## reduced-density amorphous InGaZnO₄ (ρ = 5.24 g cm⁻³), O atom (bonded to 3 Ga; to 3 Ga and 1 Zn without the defect; 2.69 Å from the defect) at an O vacancy holding one H (charge +1; as H on metal; the missing O was bonded to 2 In and 1 Ga; nearest metals In at 2.0 Å, Ga at 2.0 Å, In at 2.1 Å, Ga at 3.0 Å and In at 3.5 Å)
LAK on r²SCAN geometries results
remark: such values missed their lab check; a learned potential made the glass
¹⁷O QCC (C_Q): -3.57 MHz